- Cd2ScSbO6 (R3, rhombohedral): r2SCAN electron density of states mass 0.31 m_e, effective density of conduction states at 300 K 4.4e+18 per cm³, distance to the next conduction band 2.53 eV, hole mass 2.6 m_e, hole density of states mass 4.1 m_e, effective density of valence states at 300 K 2.1e+20 per cm³
- CsAgF2 (Cmcm, orthorhombic): r2SCAN electron density of states mass 0.57 m_e, effective density of conduction states at 300 K 1.1e+19 per cm³, distance to the next conduction band 2.40 eV, hole mass 2.7 m_e, hole density of states mass 8.6 m_e, effective density of valence states at 300 K 6.4e+20 per cm³
- NaMnPdO4 (Imma): r²SCAN+U electron density of states mass 0.96 m_e, effective density of conduction states at 300 K 2.4e+19 per cm³, distance to the next conduction band of its spin 0.50 eV, hole mass 2.6 m_e, hole density of states mass 4.0 m_e, effective density of valence states at 300 K 2e+20 per cm³
- AuRuF6 (R-3, rhombohedral): r2SCAN electron density of states mass 4.7 m_e, effective density of conduction states at 300 K 2.6e+20 per cm³, distance to the next conduction band of its spin 0.14 eV, distance to the conduction bottom of the other spin 1.67 eV, hole mass 1.3 m_e, hole density of states mass 5.0 m_e
- HgMn3Cl8 (R-3m, rhombohedral): r²SCAN+U+rVV10 electron density of states mass 0.53 m_e, effective density of conduction states at 300 K 9.7e+18 per cm³, distance to the next conduction band of its spin 0.43 eV, hole mass 3.6 m_e, hole density of states mass 6.4 m_e, effective density of valence states at 300 K 4.1e+20 per cm³
- K3AuGe4 (Pmmn, orthorhombic): r2SCAN electron density of states mass 1.0 m_e, effective density of conduction states at 300 K 2.7e+19 per cm³, distance to the next conduction band 0.00 eV, hole mass 0.53 m_e, hole density of states mass 2.3 m_e, effective density of valence states at 300 K 9e+19 per cm³
- Yb2Te2S2O13 (P-1, triclinic): r2SCAN electron density of states mass 20 m_e, effective density of conduction states at 300 K 2.2e+21 per cm³, distance to the next conduction band of its spin 0.09 eV, hole mass 36 m_e, hole density of states mass 16 m_e, effective density of valence states at 300 K 1.7e+21 per cm³
- BaCuBr3 (P21/c): r²SCAN+rVV10 electron density of states mass 0.41 m_e, effective density of conduction states at 300 K 6.6e+18 per cm³, distance to the next conduction band 0.63 eV, hole mass 16 m_e, hole density of states mass 10 m_e, effective density of valence states at 300 K 8.2e+20 per cm³